Compound	Symmetry	Method	Result	experiment
Zn2GaMg	P-1	DFT-r2SCAN	density 5.639 g/cc; mean nearest-neighbour distance 2.754 Å; mean Ga–neighbor distance (12 nearest neighbors) 2.863 Å	-
Al₆Ni₃Ti	Amm2, orthorhombic	DFT-r2SCAN	density 4.750 g/cc; mean nearest-neighbour distance 2.506 Å; unit cell dimension a 3.960 Å; cell length b 3.971 Å; length of lattice vector c 17.16 Å; mean Ti–neighbor distance (12 nearest neighbors) 2.710 Å	-
Br₃Cs₂F₂I	I4mm, tetragonal	DFT-HSE06	density 3.824 g/cc; mean nearest-neighbour distance 2.514 Å; unit cell dimension a 6.153 Å; length of lattice vector c 15.38 Å; mean I–neighbor distance (2 nearest neighbors) 2.417 Å; mean Br–neighbor distance (2 nearest neighbors) 2.581 Å	-
Sc8SnGe3N2	Amm2	DFT-r2SCAN	density 4.565 g/cc; mean nearest-neighbour distance 2.391 Å; unit cell dimension a 6.046 Å; cell length b 6.044 Å; length of lattice vector c 14.42 Å; mean Sn–neighbor distance (9 nearest neighbors) 3.011 Å	-
CuAg3Hg2Sn2S4Se4	P1	DFT-r2SCAN	density 5.996 g/cc; mean nearest-neighbour distance 2.460 Å; unit cell dimension a 7.333 Å; cell length b 7.351 Å; length of lattice vector c 8.088 Å; mean Cu–neighbor distance (4 nearest neighbors) 2.387 Å	-
BaS3	Aea2	DFT-HSE06	density 3.365 g/cc; mean nearest-neighbour distance 2.327 Å; cell length b 8.552 Å; length of lattice vector c 7.611 Å; average nearest-neighbor distance for sulfur atoms 2.058 Å	BaS3 (P-421m): density 3.94 g/cm³
Mo₄Si₃W₂	C2, monoclinic	DFT-r2SCAN	density 8.743 g/cc; mean nearest-neighbour distance 2.416 Å; unit cell dimension a 5.820 Å; cell length b 10.19 Å; length of lattice vector c 5.354 Å; conventional-cell β 90.64 deg	-
Ag₇AuGe₂Sb	Cm, monoclinic	DFT-r2SCAN	density 10.09 g/cc; mean nearest-neighbour distance 2.853 Å; unit cell dimension a 15.20 Å; cell length b 4.147 Å; length of lattice vector c 6.677 Å; conventional-cell β 107.5 deg	-
tricalcium tungstate	R3̄, rhombohedral	DFT-HSE06	density 4.755 g/cc; mean nearest-neighbour distance 2.039 Å; unit cell dimension a 9.375 Å; length of lattice vector c 11.01 Å; mean W–neighbor distance (6 nearest neighbors) 1.926 Å	-
HfNi₂Ru₄Zn	Amm2, orthorhombic	DFT-r2SCAN	density 11.63 g/cc; mean nearest-neighbour distance 2.563 Å; unit cell dimension a 4.302 Å; cell length b 5.453 Å; length of lattice vector c 9.317 Å; mean Ni–neighbor distance (12 nearest neighbors) 2.682 Å	-
As₃Fe₂Ti₂Zr₂	Amm2, orthorhombic	DFT-r2SCAN	density 7.399 g/cc; mean nearest-neighbour distance 2.523 Å; unit cell dimension a 3.787 Å; cell length b 10.95 Å; length of lattice vector c 6.654 Å; mean Ti–neighbor distance (11 nearest neighbors) 2.819 Å	-
CdHgSe₄Zn₂	I4̄, tetragonal	DFT-PBEsol	density 6.239 g/cc; mean nearest-neighbour distance 2.495 Å; unit cell dimension a 5.895 Å; length of lattice vector c 11.64 Å; mean Hg–neighbor distance (4 nearest neighbors) 2.656 Å; mean Zn–neighbor distance (4 nearest neighbors) 2.446 Å	-
Ca₄LiSc₃	Cmmm, orthorhombic	DFT-PBEsol	density 2.068 g/cc; mean nearest-neighbour distance 3.344 Å; unit cell dimension a 7.987 Å; cell length b 11.06 Å; length of lattice vector c 5.491 Å; mean Ca–neighbor distance (8 nearest neighbors) 3.407 Å	-
TaW3N4	C2	DFT-r2SCAN	density 15.85 g/cc; mean nearest-neighbour distance 2.157 Å; unit cell dimension a 4.074 Å; cell length b 9.967 Å; length of lattice vector c 4.070 Å; conventional-cell β 90.16 deg	-
NiAg3Cu2Al8	Pm	DFT-PBEsol	density 5.809 g/cc; mean nearest-neighbour distance 2.585 Å; length of lattice vector c 14.75 Å; conventional-cell β 96.78 deg; mean Ag–neighbor distance (12 nearest neighbors) 2.799 Å; mean Ni–neighbor distance (12 nearest neighbors) 2.708 Å	-
CoCu₁₀Ru	Cm, monoclinic	DFT-r2SCAN	density 9.397 g/cc; mean nearest-neighbour distance 2.502 Å; unit cell dimension a 5.019 Å; cell length b 8.392 Å; length of lattice vector c 6.757 Å; conventional-cell β 98.97 deg	-
Mg8HfZr3Pb4	I4/mmm	DFT-r2SCAN	density 6.980 g/cc; mean nearest-neighbour distance 3.110 Å; unit cell dimension a 8.809 Å; length of lattice vector c 9.046 Å; mean Hf–neighbor distance (12 nearest neighbors) 3.138 Å; mean Zr–neighbor distance (12 nearest neighbors) 3.144 Å	-
NbReSe₈Sn₂	Cm, monoclinic	rev-vdW-DF2	density 6.718 g/cc; mean nearest-neighbour distance 2.593 Å; unit cell dimension a 12.25 Å; cell length b 3.520 Å; length of lattice vector c 13.46 Å; conventional-cell β 101.9 deg	-
HfNi₈Ti	P4/m, tetragonal	DFT-r2SCAN	density 9.802 g/cc; mean nearest-neighbour distance 2.452 Å; unit cell dimension a 5.717 Å; length of lattice vector c 3.607 Å; mean Ti–neighbor distance (12 nearest neighbors) 2.545 Å; mean Hf–neighbor distance (12 nearest neighbors) 2.610 Å	-
HfSe2	Pca21	DFT-r2SCAN	density 8.178 g/cc; mean nearest-neighbour distance 2.637 Å; unit cell dimension a 6.662 Å; cell length b 6.355 Å; length of lattice vector c 6.454 Å; mean Hf–neighbor distance (7 nearest neighbors) 2.739 Å	HfSe2 (P-3m1): density 7.46 g/cm³
chalcopyrite AgS₂Tl	-	DFT-r2SCAN	density 6.084 g/cc; mean nearest-neighbour distance 2.548 Å; unit cell dimension a 5.926 Å; length of lattice vector c 11.70 Å; mean Tl–neighbor distance (4 nearest neighbors) 2.569 Å	-
AgAuBi₂Sr₂	P4̄m2, tetragonal	DFT-r2SCAN	density 8.164 g/cc; mean nearest-neighbour distance 3.080 Å; mean Au–neighbor distance (8 nearest neighbors) 3.089 Å; mean Ag–neighbor distance (8 nearest neighbors) 3.103 Å	-
Fe4Si7Ge	Imm2	DFT-r2SCAN	density 4.621 g/cc; mean nearest-neighbour distance 2.221 Å; unit cell dimension a 5.614 Å; cell length b 7.910 Å; length of lattice vector c 7.972 Å; mean Ge–neighbor distance (3 nearest neighbors) 2.277 Å	-
HfTa	Pm3̄m, cubic	DFT-r2SCAN	density 15.04 g/cc; mean nearest-neighbour distance 2.954 Å; mean Ta–neighbor distance (8 nearest neighbors) 2.954 Å; mean Hf–neighbor distance (8 nearest neighbors) 2.954 Å	-